Calculated properties

[rVV10] trigonal ordered In0.75Ga0.25Te0.5Se0.5 (No. 156), Ga_Te^× defect (site 2 of 4), 48-atom simulation cell, with respect to the elemental phases: formation enthalpy = 1.69 eV
[LDA] rhombohedral GaAl5PAs5 (No. 146), V_As^× defect (site 1 of 3), 24-atom simulation cell, with respect to the elemental phases (remark: doubtful): formation enthalpy = 3.91 eV
[r2SCAN] cubic HfIrCu4 (No. 216), Cu_Ir^× defect, 24-atom simulation cell, with respect to the elemental phases: formation enthalpy = 0.75 eV
[HSE06] monoclinic Ni3GeSi2 (No. 11), Ge_Ni^× defect (next to 2 Ge, 4 Ni and 4 Si), 24-atom simulation cell, with respect to the elemental phases (remark: doubtful: it includes the strain energy of another functional's geometry): formation enthalpy = 3.85 eV
[r2SCAN+SOC] trigonal HfV3Al2C2 (No. 156), v_V^× defect (site 3 of 3), 32-atom simulation cell, with respect to the elemental phases (remark: doubtful: it includes the strain energy of another functional's geometry): formation enthalpy = 3.85 eV
[PET-OMat-S (machine-learned potential)] orthorhombic BaSc2HfO6 (No. 26), V_Sc^× defect, 40-atom simulation cell, with respect to the elemental phases: formation enthalpy = 11.47 eV
[PBEsol] hexagonal SrAl2P2 (No. 194), V_P^× defect, 40-atom simulation cell, with respect to the elemental phases: formation enthalpy = 3.36 eV
[PBEsol] Y2Au4Zn5 (Fmmm), neutral Au-on-Zn antisite (site 3 of 3), 33-atom cell, from the pure elements: formation enthalpy = 0.27 eV
[r2SCAN] VW2Si6 (C222), neutral V vacancy, 36-atom cell, from the pure elements: formation enthalpy = 3.13 eV
[LDA] Co3CuAl4 (P4/mmm), neutral Al vacancy (13-fold site), 32-atom cell, from the pure elements (remark: doubtful: it includes the strain energy of another functional's geometry): formation enthalpy = 2.78 eV
[r2SCAN] monoclinic Mg3CdZn2S6 (No. 8), Cd_Zn^× defect (site 2 of 2), 36-atom simulation cell, with respect to the elemental phases: formation enthalpy = 0.32 eV
[MACE-MPA-0 (machine-learned potential)] Ga5Al2As5Sb2 (Cm), neutral As vacancy (site 4 of 5), 42-atom cell, from the pure elements: formation enthalpy = 2.65 eV
[r2SCAN] MgCd3ZnTe5 (Cm), neutral Zn-on-Cd antisite (site 1 of 3), 30-atom cell, from the pure elements (remark: doubtful): formation enthalpy = 0.01 eV
[PET-OMat-S (machine-learned potential)] tetragonal Pt9Sn2Bi (No. 123), Bi_Pt^× defect (site 4 of 4), 24-atom simulation cell, with respect to the elemental phases: formation enthalpy = 1.67 eV
[MACE-MPA-0 (machine-learned potential)] monoclinic InGa5P4As2 (No. 8), V_Ga^× defect (site 3 of 5), 36-atom simulation cell, with respect to the elemental phases: formation enthalpy = 2.55 eV
[HSE06] trigonal LaYGa2Al2 (No. 164), La_i^× defect, 24-atom simulation cell, with respect to the elemental phases (remark: doubtful: it includes the strain energy of another functional's geometry): formation enthalpy = 2.08 eV